r2SCAN+rVV10 run on Si dangling-bond defect (nearest neighbors: two O, one Si) near the Si0.75Ge0.25(110)/SiO2 interface with the Si0.75Ge0.25 epitaxially strained to Si, 1.4 Å into the amorphous SiO2 from interface 1, total charge 0, reaction: Si-F + H2O → Si-OH + HF (remark: one path at one site in one model; an end point may not be fully relaxed; the reactants have a lower arrangement; not checked against measurements) finished: IS energy vs. isolated neutral passivated site + H2O(g) = 0.33 eV
HSE06 run on an As dangling bond (backed by two Ga and one In) near the interface of Al2O3 on In0.5Ga0.5As(110), 1.1 Å into the In0.5Ga0.5As from interface 2, the lower (110) face of In0.5Ga0.5As against Al2O3, total charge 0, reaction: As-H + H2O → As-OH + H2 (remark: one path at one site in one model; an end point may not be fully relaxed; the path dips below its start; not checked against measurements) finished: IS energy vs. isolated neutral passivated site + H2O(g) = -0.08 eV
RPBE run on a Si dangling bond (backed by three O) near the interface of SiO2 on Si0.5Ge0.5(001) strained to Si, 3.6 Å into the amorphous SiO2 from interface 2, total charge 0, reaction: Si-Cl + H2O → Si-OH + HCl (remark: one path at one site in one model; the reactants have a lower arrangement; not checked against measurements) finished: IS energy vs. isolated neutral passivated site + H2O(g) = 0.59 eV